{"compound": "B1 baria", "method": "DFT-LDA", "calculated band gap [eV]": 1.88, "observed": "band gap = 4.0 eV (rocksalt)"}